Simulation summary

r²SCAN predicts that Li6Mg6In6Te17Se (P1) has a volume per atom of 33 Å³ per atom.

r²SCAN gives Rh5Ge3 (Pbam) an incompressibility of 183 GPa.